First-principles data

When hexagonal Ti<sub>4</sub>CrAlC<sub>2</sub> in P-6m2, #187 is calculated with DFT-PBEsol, the V/N is 13.1 Å³/atom.
We ran BEEF-vdW on the (010) surface of VGaO3 in Cmcm (12.1 Å film) (remark: not the ground state) and found that its density of states within about 0.2 eV of the Fermi energy is 0.456 states/eV per atom, its spin polarization near the Fermi level is 100 % and its largest single-site spin moment (m<sub>max</sub>) is 1.898 Bohr magnetons.
When a Cu atom occupying a Zn lattice site in monoclinic RbNaZnS<sub>2</sub> in C2/c, #15 (substitution level 1/6) is calculated with DSH (remark: doubtful), the calculated max. energy gap near E<sub>F</sub> is 4.471 eV.
We ran DFT-r2SCAN on the rhombohedral HgZn<sub>4</sub>Te<sub>5</sub>(11-20) surface in R3m, #160 (8.7 Å thick) and found that its surface energy per unit area is 0.25 J m⁻².
When the tetragonal ScZrRuAg(110) surface in P4mm, #99 (6.7 Å thick) is calculated with DFT (LDA) (remark: doubtful: it includes the strain energy of another functional's geometry), the surface energy per unit area is 1.65 J m⁻².
We ran DFT-HSE06 on a Cl atom occupying a S lattice site (site 3 of 3) in trigonal Hg<sub>5</sub>ZnS<sub>3</sub>Se<sub>3</sub> in P3m1, #156 (substitution level 1/9) and found that its calculated E<sub>LUMO</sub> − E<sub>HOMO</sub> is 0.000 eV.
When the (100) surface of ZrAu2 in I4/mmm (5.3 Å film) is calculated with r²SCAN+SOC, the calculated E<sub>gap</sub> is 0.00 eV.
When the monoclinic CaZnAs(010) surface in C2/m, #12 (6.3 Å thick) is calculated with DFT-PBEsol, the EA is 3.43 eV.
When neutral Te on the Re site in rhombohedral HfRe<sub>3</sub>S<sub>4</sub>Te<sub>4</sub> in R3m, #160 (24 atoms per supercell, pure elements as reference) is calculated with DFT-HSE06 (remark: doubtful: it includes the strain energy of another functional's geometry), the formation energy E<sub>f</sub> is 3.84 eV.
When a sheet of HfTeSe4 in P2/m (1 layer) is calculated with HSE06+D3(BJ), the EA is 4.42 eV.
When tetragonal Rh<sub>5</sub>Pd in P4/mmm, #123 is calculated with optPBE-vdW (remark: doubtful: it includes the strain energy of another functional's geometry), the formation energy from the elements is 0.04 eV/atom.
When an As atom occupying a Te lattice site (site 1 of 4) in trigonal HfTiSe<sub>2</sub>Te<sub>2</sub> in P3m1, #156 (substitution level 1/12) is calculated with rVV10, the substitutional energy is 0.58 eV.
When MnCo3Ni3 in P63/m is calculated with SevenNet-0 (machine-learned potential), the Voigt–Reuss–Hill shear modulus is 65.60 GPa, the E<sub>VRH</sub> is 172.6 GPa, the elastic stiffness coefficient c<sub>11</sub> is 240.8 GPa, the elastic stiffness coefficient c<sub>12</sub> is 129.2 GPa, the elastic stiffness coefficient c<sub>13</sub> is 96.40 GPa and the elastic stiffness coefficient c<sub>33</sub> is 274.8 GPa.
We ran DFT-r2SCAN on a Fe atom occupying a Rh lattice site in trigonal RhCu<sub>2</sub> in P-3m1, #164 (substitution level 1/9) and found that its density of states within about 0.4 eV of the Fermi energy is 0.663 states/eV per atom and its largest single-site spin moment (m<sub>max</sub>) is 3.191 Bohr magnetons.
When a neutral H interstitial defect in monoclinic CaPt<sub>2</sub>Zn in C2/m, #12 (36 atoms per supercell, pure elements as reference) is calculated with DFT-r2SCAN, the formation energy E<sub>f</sub> is 0.16 eV.
We ran HSE12 on the tetragonal Mn<sub>5</sub>ZnGa<sub>2</sub>(100) surface in I4/mmm, #139 (3.8 Å thick) (remark: doubtful: the cells may be in different spin or electronic states, so their differences needn't come from the stated change) and found that its magnetic moment is 2.00 μ_B/atom.
When the tetragonal Cs<sub>2</sub>MgBr<sub>4</sub>(100) surface in I4/mmm, #139 (5.4 Å thick) is calculated with DFT-HSE06, the ionization potential is 6.33 eV.
We ran r²SCAN+D3(BJ) on S substituting for Se in tetradymite-type Sb2SeTe2 in R-3m (1 in 13) and found that its a-axis lattice constant is 4.191 Å, its cell parameter along the c axis is 30.58 Å, its avg. dopant–NN distance (6 neighbors) is 2.957 Å and its volume change per atom is -0.256 %.
When a F atom occupying an O lattice site (6-fold site) in monoclinic Li<sub>3</sub>BiO<sub>4</sub> in P2/c, #13 (x_F = 12.5%) is calculated with DFT-PBEsol (remark: doubtful: the moment doesn't fit the electron count, so bands are partly filled on this k-mesh), the total spin moment m<sub>s</sub> of the cell is 0.820 Bohr magnetons and the largest single-site spin moment (m<sub>max</sub>) is 0.175 Bohr magnetons.
We ran DFT-r2SCAN on monoclinic In<sub>8</sub>Al<sub>4</sub>P<sub>6</sub>SbAs<sub>5</sub> in Cm, #8 and found that its CBM effective mass is 0.08 m0.
When the trigonal Mo<sub>2</sub>Al(10-11) surface in P-3m1, #164 (8.8 Å thick) is calculated with v2-sregTM, the workfunction is 3.97 eV.
When the tetragonal CaRhNiSi<sub>2</sub>(100) surface in I-4m2, #119 (7.9 Å thick) is calculated with DFT-HSE06 (remark: doubtful: it includes the strain energy of another functional's geometry), the surface energy per unit area is 1.50 J m⁻².
When monoclinic Ba<sub>2</sub>SiO<sub>2</sub>S<sub>2</sub> in P2<sub>1</sub>/m, #11 is calculated with DFT-PBEsol, the CBM effective mass is 0.68 m0.
When hexagonal CaAg<sub>6</sub>Ga<sub>4</sub> in P-6m2, #187 is calculated with DFT-PBEsol, the compression modulus is 88 GPa.